* Sb3 Sc4 Te1 [Cmmm]: r2SCAN+rVV10 hyperbolic window width ΔE 0.00 eV, chroma C* 2, CIELAB lightness 70, CIE a* -2, b* (yellowness/blueness) 1, plasma energy (minimum over polarisation directions) 3.46 eV
* La10 O3 Si8 [P6/mmm]: r2SCAN hyperbolic window width ΔE 0.00 eV, chroma C* 4, CIELAB lightness 72.4, CIE a* 4, b* (yellowness/blueness) 2, plasma energy (minimum over polarisation directions) 1.74 eV